First-principles data

baddeleyite-type HfO2, Y(Hf)-Sn(Hf) associate, in its lowest form at each charge / HSE06 (remark: the supercell may bias an open shell's anisotropy; not checked against measurements) / change in defect formation energy at -1.5% volumetric strain under hydrostatic deformation, charge state +1, Fermi level at the VBM: 185 meV / change in defect formation energy at +1.5% volumetric strain under hydrostatic deformation, charge state +1, Fermi level at the VBM: -205 meV / ΔE_form (-2% biaxial strain, (001) plane, q = +1, E_F at VBM): 102 meV / ΔE_form (+2% biaxial strain, (001) plane, q = +1, E_F at VBM): -242 meV / strain-induced shift in formation energy for charge state q = +1 with E_F at the valence band maximum, uniaxial stress along [100], ε = -1%: 20 meV / strain-induced shift in formation energy for charge state q = +1 with E_F at the valence band maximum, uniaxial stress along [100], ε = +1%: -31 meV
alpha-Al2O3 in R-3c, No. 167, Sc(Al), in its lowest form at each charge / HSE06 (remark: not checked against measurements) / formation energy relative to the unstrained crystal at -1.5% hydrostatic volume strain, defect charge 0: 190 meV / formation energy relative to the unstrained crystal at +1.5% hydrostatic volume strain, defect charge 0: -184 meV / E_form(ε_biax = -2%) − E_form(ε_biax = 0), (001) plane, q = 0: 451 meV / E_form(ε_biax = +2%) − E_form(ε_biax = 0), (001) plane, q = 0: -428 meV / strain-induced shift in formation energy for the lowest-energy defect orientation, uniaxial stress along [100], -1% strain, q = 0: 77 meV / strain-induced shift in formation energy for the lowest-energy defect orientation, uniaxial stress along [100], +1% strain, q = 0: -77 meV